First-principles data

With r²SCAN ΔSCF, we obtain for an O atom (neighbours Ga at 1.82 Å (which has 4 O), Zn at 1.95 Å (4 O), In at 2.02 Å (6 O), In at 2.61 Å (6 O); 3.82 Å from the defect) at an O vacancy (charge +2; the missing O was bonded to 1 In, 1 Ga and 1 Zn; nearest metals Zn at 2.3 Å, In at 3.3 Å, Ga at 3.3 Å and In at 3.6 Å) in low-density amorphous InGaZnO4 (4.75 g/cm³) (remark: not checked against measurements; a learned potential made the glass; without the cell's charged background, about 0.2 eV higher per unit of positive charge) an O 1s core-level binding energy shift relative to the O average in the defect-free film of 0.09 eV.

Calculations on an O atom (bonded to Mo, and to Al of the surface) of intact adsorbed MoO2Cl2 on clean AlN(10-10) (θ = 1.08 nm⁻²) with HSE06 ΔSCF on r²SCAN+rVV10 geometries (remark: not checked against measurements; partly dissociated, with a bond stretched by over 18%; at best metastable, as a reacted form is lower; less sure, as electrons probably drifted into a level that the hole pulls down) yield an O 1s XPS chemical shift referenced to the O atom bonded to Mo in the free MoO2Cl2 molecule of -2.19 eV.

Calculations on an O atom (neighbours In at 2.08 Å (which has 5 O), In at 2.16 Å (6 O), In at 2.19 Å (6 O); 2.93 Å from the defect) at an O vacancy holding one H (charge -1; as H on metal; the missing O was bonded to 1 In and 2 Ga; nearest metals Ga at 1.8 Å, In at 2.1 Å, Ga at 2.7 Å, In at 3.2 Å and Zn at 3.3 Å) in a-InGaZnO (In:Ga:Zn = 2:1:1) with r²SCAN ΔSCF (remark: not checked against measurements; a learned potential made the glass; it may ionize in a larger cell; metals trap two of the electrons, and in HSE06 such forms are almost never as stable as charge +1; includes a lasting rearrangement of the glass; without the cell's charged background, about 0.2 eV higher per unit of positive charge) yield an O 1s core-level binding energy shift relative to the O average in the defect-free film of -0.90 eV.

Calculations on an O atom (neighbours Ga at 1.83 Å (which has 4 O), Ga at 1.84 Å (4 O), Zn at 2.35 Å (5 O), In at 2.37 Å (6 O)) in amorphous In-Ga-Zn oxide (In:Ga:Zn = 2:3:1) (defect-free, quenched sample 1) with HSE06 ΔSCF on r²SCAN geometries (remark: not checked against measurements; a learned potential made the glass) yield an O 1s core-level binding energy shift relative to the O average in the defect-free film of 0.21 eV.